Simulation summary

At the AMSET (r2SCAN's bands fitted to HSE06's, with spin-orbit coupling) level, strontium dioxide (SrO2) in Cmce (temperature: 600, bands: hse06, carriers: electrons, doping: 21) shows a thermopower from AMSET at 600 K for electron doping of 10²¹ cm⁻³ of -237 μV/K.